Simulation summary

wurtzite GaN (space group P63mc), In on Ga's site next to Zn on Ga's site, charge 0, spin 1/2, about Cs symmetry, nucleus: Ga with 4 N at 1.91 to 1.95 Å, 3.8 Å from the atom with the most spin, mean of 2 alike | PBEsol on HSE06 geometries (remark: the isotropic part lacks core polarization) | Fermi contact term for ⁶⁹Ga -22.0 MHz | ⁶⁹Ga anisotropic hyperfine parameter b (A∥ = a + 2b) -0.99 MHz
beta-Ga2O3 (space group C2/m), Sn on Ga's site next to Zn on Ga's site, charge +1, spin 1/2, on the Ga site with 4 O at a mean 1.84 Å and the Ga site with 6 O at a mean 2.00 Å, about Cs symmetry, nucleus: Ga with 4 O at 1.83 to 1.87 Å, 4.44 Å from the atom with the most spin, mean of 2 alike | DD-PBE0 on HSE06 geometries (remark: the isotropic part lacks core polarization) | Fermi contact term for ⁶⁹Ga -2.90 MHz | ⁶⁹Ga anisotropic hyperfine parameter b (A∥ = a + 2b) 0.75 MHz